DFT results

r2SCAN+rVV10 gives In2SnTe4 [I-4] a mean atoms-in-molecules (AIM) charge on In of 0.80 e, a mean atoms-in-molecules (AIM) charge on Sn of 0.75 e and a mean atoms-in-molecules (AIM) charge on Te of -0.59 e.

r²SCAN predicts that Mg5TiO4(BO3)2 [Pmc21] has a mean atoms-in-molecules (AIM) charge on Mg of 1.75 e, a mean atoms-in-molecules (AIM) charge on Ti of 2.35 e, a mean atoms-in-molecules (AIM) charge on B of 2.41 e and a mean atoms-in-molecules (AIM) charge on O of -1.59 e.

r²SCAN gives Pd3Te2 [Ibam] a mean atoms-in-molecules (AIM) charge on Pd of -0.13 e and a mean atoms-in-molecules (AIM) charge on Te of 0.19 e.

r2SCAN+U+rVV10 gives FeV16O41 [Pmm2] a mean atoms-in-molecules (AIM) charge on Fe of 1.80 e, a mean atoms-in-molecules (AIM) charge on V of 2.32 e and a mean atoms-in-molecules (AIM) charge on O of -0.95 e.

r²SCAN predicts that K2GePoO6 [R3] has a mean atoms-in-molecules (AIM) charge on K of 0.86 e, a mean atoms-in-molecules (AIM) charge on Ge of 2.49 e, a mean atoms-in-molecules (AIM) charge on Po of 2.94 e and a mean atoms-in-molecules (AIM) charge on O of -1.19 e.

r²SCAN predicts that CeRh2O5 [Pnma] has a mean atoms-in-molecules (AIM) charge on Ce of 2.35 e, a mean atoms-in-molecules (AIM) charge on Rh of 1.40 e and a mean atoms-in-molecules (AIM) charge on O of -1.03 e.

r²SCAN predicts that MoPt6Au [P4/mmm] has a mean atoms-in-molecules (AIM) charge on Mo of 1.34 e, a mean atoms-in-molecules (AIM) charge on Pt of -0.22 e and a mean atoms-in-molecules (AIM) charge on Au of -0.02 e.

r²SCAN predicts that TaPdAu2 [P21/m] has a mean atoms-in-molecules (AIM) charge on Ta of 1.38 e, a mean atoms-in-molecules (AIM) charge on Pd of -0.41 e and a mean atoms-in-molecules (AIM) charge on Au of -0.49 e.